Calculated properties

When the Mg-O pair (Mg_Si–O_C) in 4H-SiC (#186) (4H polytype, charge +1, spin 1/2, on the hexagonal site of C and the quasi-cubic site of Si, about C1 symmetry, nucleus: Mg with 3 C at 2.05 to 2.16 Å and 1 O at 2.09 Å, part of the defect, 2.16 Å from the atom with the most spin) is calculated with r2SCAN on HSE06 geometries, the magnesium-25 quadrupole coupling constant eQV_zz/h is -16.3 MHz and the site spin magnetisation (Voronoi-cell integration) is 0.050 electrons.

When Ni at the Mg position in MgO (#225) (charge +1, spin 1/2, about D4h symmetry, nucleus: Mg with 6 O at 2.07 to 2.31 Å, 4.25 Å from the atom with the most spin, mean of 4 alike) is calculated with PBEsol on HSE06 geometries, the magnesium-25 quadrupole coupling constant eQV_zz/h is 6.51 MHz and the site spin magnetisation (Voronoi-cell integration) is 0.001 electrons.